Within r2SCAN+rVV10, Ra2LaI4Br3 [P21] is found to have a frequency of the lowest-lying optical mode of 22 1/cm and a maximum phonon frequency ω_max of 163 1/cm.
Within r2SCAN+rVV10, TlIn5S8 [C2/m] is found to have a frequency of the lowest-lying optical mode of -21 1/cm and a maximum zone-center phonon frequency with LO-TO splitting of 365 1/cm.
Within r2SCAN+rVV10, KCaBi [P4/nmm, tetragonal] is found to have a frequency of the lowest-lying optical mode of 56 1/cm, a maximum zone-center phonon frequency with LO-TO splitting of 198 1/cm and a Ca vibrational wavenumber (in phase with its own images) of 166 1/cm.
ZrBr4 [P2/c] was studied in r2SCAN+rVV10, where its frequency of the lowest-lying optical mode equals 33 1/cm and its maximum zone-center phonon frequency with LO-TO splitting equals 315 1/cm.
ZrOF2·6H2O [P2/m, monoclinic] was studied in r2SCAN+rVV10, where its frequency of the lowest-lying optical mode equals 43 1/cm and its maximum zone-center phonon frequency with LO-TO splitting equals 3500 1/cm.
CsBiTi2O6 [P4/mmm] was studied in r2SCAN+rVV10, where its frequency of the lowest-lying optical mode equals 55 1/cm, its maximum zone-center phonon frequency with LO-TO splitting equals 1009 1/cm and its total width of the hyperbolic bands equals 432 1/cm.
TaO2(ClO2) [Pm, monoclinic] was studied in r2SCAN+rVV10, where its frequency of the lowest-lying optical mode equals -19 1/cm and its maximum zone-center phonon frequency with LO-TO splitting equals 948 1/cm.
Within r2SCAN+rVV10, BaHfSe3 [Pnma] is found to have a frequency of the lowest-lying optical mode of 35 1/cm and a maximum zone-center phonon frequency with LO-TO splitting of 256 1/cm.
Within r2SCAN, KSnO2F [P4/mmm, tetragonal] is found to have a frequency of the lowest-lying optical mode of 102 1/cm and a width of the range with a negative dielectric constant within the 30–330 cm⁻¹ window of 87 1/cm.
TlIBr2 [R-3m, rhombohedral] was studied in r2SCAN+rVV10, where its frequency of the lowest-lying optical mode equals 13 1/cm, its maximum zone-center phonon frequency with LO-TO splitting equals 210 1/cm and its Tl vibrational wavenumber (in phase with its own images) equals 25 1/cm.
Within r2SCAN+rVV10, PdP4S5 [P2_1/m, monoclinic] is found to have a frequency of the lowest-lying optical mode of 42 1/cm and a maximum zone-center phonon frequency with LO-TO splitting of 499 1/cm.
Within r2SCAN, Li6BaPd [Cm, monoclinic] is found to have a frequency of the lowest-lying optical mode of 51 1/cm, a frequency of the highest optical mode at q = 0 neglecting LO–TO splitting of 394 1/cm and a Ba vibrational wavenumber (in phase with its own images) of 63 1/cm.
RuPdP4 [P2_1, monoclinic] was studied in r2SCAN+rVV10, where its frequency of the lowest-lying optical mode equals 136 1/cm and its maximum zone-center phonon frequency with LO-TO splitting equals 491 1/cm.
Within r2SCAN+rVV10, perovskite KZnF3 [Pm-3m, cubic] is found to have a frequency of the lowest-lying optical mode of 137 1/cm, a maximum zone-center phonon frequency with LO-TO splitting of 512 1/cm and a K vibrational wavenumber (in phase with its own images) of 135 1/cm.
SrMg2Cl6 [P-31m, trigonal] was studied in r2SCAN+rVV10, where its frequency of the lowest-lying optical mode equals 63 1/cm, its maximum zone-center phonon frequency with LO-TO splitting equals 372 1/cm, its total width of the hyperbolic bands equals 121 1/cm and its lowest IR-active phonon frequency equals 63 1/cm.
NaZr2H3O3 [R3m, rhombohedral] was studied in r2SCAN+rVV10, where its frequency of the lowest-lying optical mode equals 93 1/cm, its maximum zone-center phonon frequency with LO-TO splitting equals 1496 1/cm and its Na vibrational wavenumber (in phase with its own images) equals 150 1/cm.